{"formula": "Os2Al3", "sg": "No. 139", "case": "vacancies created by randomly removing Al atoms, 10% of Al sites, equivalent to 6.0 per 100 total lattice sites", "xc": "DFT (PBEsol)", "shortest Os–Os distance [Å]": 2.39, "minimum interatomic distance r_min for Os-Al pairs [Å]": 2.45, "shortest Al–Al distance [Å]": 2.55}